| Formula | Symmetry | Case | Theory | Remark | Result |
|---|---|---|---|---|---|
| HfNb3WC5 | R3m | Zr substituting for Hf, 1 in 4 | HSE06 | doubtful: the cells may differ in a second way, such as a distortion that only some of them made, so their differences needn't come from the stated change | density of states within about 0.4 eV of the Fermi level 0.261 states/eV per atom |
| LaSbO<sub>4</sub> | C2/c | Sr replacing La, site fraction 1/8 | HSE06 | - | calculated widest gap near the Fermi level 3.336 eV; calculated gap between filled and empty levels 0.287 eV; net spin moment of the cell 1 μB; largest spin moment on one atom 0.390 μB |
| Sc<sub>6</sub>Au<sub>5</sub>Ag(010) | Cmmm | 21.5 Å slab | SevenNet-0 (machine-learned potential) | - | surface energy 0.78 J/m² |
| Zr<sub>6</sub>AlAs<sub>2</sub>(10-10) | P-62m | 12.7 Å slab | PBEsol | - | work function 3.56 eV |
| Hg<sub>8</sub>Zn<sub>4</sub>Se<sub>6</sub>TeS<sub>5</sub> | Cm | - | r2SCAN | - | energy of mixing from Hg4Zn2Se3Te3 and Hg4Zn2Se3S3 in the P3m1 structure 5.133 meV/atom |
| La<sub>2</sub>Pt<sub>2</sub>Mg | P4/mbm | - | r2SCAN-L | - | density of states within about 0.4 eV of the Fermi level 0.733 states/eV per atom |
| Ta<sub>2</sub>MoFe | Fm-3m | - | r2SCAN | - | calculated band gap 0.00 eV |
| HfCu<sub>2</sub>In | Fm-3m | - | PBEsol | - | volume 15.7 Å³ per atom |
| Y<sub>2</sub>ScCu<sub>3</sub>(110) | P4/mmm | 9.5 Å slab | HSE06 | - | work function 3.28 eV |
| Au<sub>3</sub>Ag<sub>7</sub>In<sub>2</sub> | P2/m | Cd replacing In, site fraction 1/4 | SevenNet-0 (machine-learned potential) | - | substitution energy 0.14 eV |
| C14 Laves phase ScTc<sub>2</sub>(10-10) | - | 4.5 Å slab | r2SCAN+SOC | - | density of states within about 0.2 eV of the Fermi level 1.270 states/eV per atom |
| V<sub>4</sub>Cr<sub>5</sub>(100) | I4/mmm | 8.6 Å slab | PBEsol | - | work function 4.08 eV |